Simulation summary

[HSE06] K2U(BO3)2 in R-3m: calculated bandgap = 2.93 eV
[r²SCAN] Sc3NiCu2Zn3 in P-62m: bulk resistivity times mean free path along the axis where the product is largest = 15.2 ×10⁻¹⁶ Ω m²
[r²SCAN] alpha-cristobalite gallium phosphate: m*_DOS (electrons) = 0.53 m_0, effective conduction band density of states (300 K) = 9.6e+18 per cm³, energy difference between the first and second conduction bands = 2.45 eV, effective mass of a hole (m*h) = 6.1 m_0, hole DOS effective mass = 7.0 m_0, 300 K effective density of valence-band states NV = 4.7e+20 per cm³
[r²SCAN] RbWAsO6 in P312: first-neighbor distance r(As–O) = 1.84 Å, first-neighbor distance r(W–O) = 1.92 Å, first-neighbor distance r(Rb–O) = 2.90 Å
[r2SCAN+U] Sr16V8O31 in P1: Pugh's ratio B/G = 1.73, longitudinal speed of sound = 6.55 km s⁻¹, sound velocity vT (shear mode) = 3.74 km s⁻¹, Debye sound velocity vD = 4.16 km s⁻¹, ΘD = 518 K, minimum lattice thermal conductivity = 1.4 W m⁻¹ K⁻¹
[r²SCAN] Rh5GaAl4 in P4/mmm: E_f = -1.08 eV/atom
[r²SCAN] HfTiNb6 in Cmmm: plasma energy = 6.26 eV, vF,rms = 4.28 ×10⁵ m/s, bulk resistivity × electron mean free path = 5.86 ×10⁻¹⁶ Ω m², minimum unscreened plasma frequency = 5.60 eV, maximum plasma frequency = 7.16 eV, ρ × λ (best axis) = 4.41 ×10⁻¹⁶ Ω m²
[HSE06] Nb2PS10 in P21212: calculated direct gap Eg^dir = 2.43 eV, calculated band gap including spin-orbit coupling = 2.36 eV